| Formula | Case | Functional | Mean bond length ⟨r⟩ of the stretching bonds [Å] |
|---|---|---|---|
| (101) surface of α-cristobalite SiO2 with 4.9 Q³ silanols/nm² | band of the O-H stretch of OH bonded to Si (2 modes per cell) at the reacting site before the step O-SiMe3* + AlCl3 → O-AlCl2* + SiMe3Cl (earlier: SiMe3(NMe2) binds at O-H and loses NMe2 as HNMe2), cell area 1.6 nm² | rev-vdW-DF2 | 0.975 |